am-InGaZnO<sub>4</sub>, O atom (bonded to 1 Ga and 2 Zn at 1.86 to 2.00 Å), quenched sample no. 1, free of defects | r2SCAN with semicore states (remark: such values missed their lab check; a learned potential made the glass) | nuclear quadrupole coupling constant C_Q of ¹⁷O: 4.09 MHz